## Mg2SeTe (R3m), Bi substituting for Se, 1 in 16
DD-r2SCANH results
remark: doubtful
theoretical widest gap near the Fermi level: 1.957 eV

## LaAgSeTe (#166)
hybrid DFT (HSE06) results
theoretical widest gap near the Fermi level: 2.197 eV
theoretical gap between filled and empty levels: 2.197 eV

## La2Rh2In (P4/mbm), (100) surface, 3.8 Å film
HSE12 results
density of states within about 0.2 eV of the Fermi level: 0.564 states/eV per atom

## FePd₉Ag₂ (#123), gold-for-silver substitution, 1/4 substitution
DFT (r2SCAN) results
substitution energy: -0.20 eV

## TiRh₂Ni (#123)
DFT (PBEsol) results
volume: 12.9 Å³ per atom

## ScFe₅Ga₇ (#8), neutral vacant iron site (next to 4 Fe and 6 Ga), 26-atom simulation cell
PBEsol+DMFT results
largest lasting moment of a d shell in the paramagnet: 1.815 μB
largest instantaneous moment of a d shell: 2.323 μB

## Na₃LaCl₆ (#148), (10-10) surface, t_film = 8.1 Å
DFT (r2SCAN) results
electron affinity: 3.00 eV

## Ta₂Nb₅ (#12), tin-for-niobium substitution (next to 9 Nb and 5 Ta), 1/20 substitution
PET-MAD-S 1.6 (machine-learned potential) results
substitution energy: -0.56 eV

## Ta2WMo (Fm-3m), neutral W vacancy, 32-atom cell, from the pure elements
r2SCAN+SOC results
defect formation energy: 3.32 eV

## carbon (#166), substitutional silicon (site 1 of 2), 1/64 substitution
rVV10 results
remark: doubtful
substitution energy: 4.00 eV

## Ca₃Ni₄Si₄N₃ (#139)
DFT (PBEsol) results
density of states within about 0.4 eV of the Fermi level: 0.267 states/eV per atom

## NbVO₄ (#63)
PBEsol+SOC results
net moment: 0.33 μB per atom